First-principles data

Q: What does RPBE give for O at the Σ5 (310)[001] symmetric tilt grain boundary in bcc Mo (one solute atom per 0.78 nm²) (remark: the same calculation in r2SCAN missed its lab check)?
A: The segregation energy at the most stable site, relative to an interstitial site in bulk Mo (negative = favorable segregation) is -1.96 eV.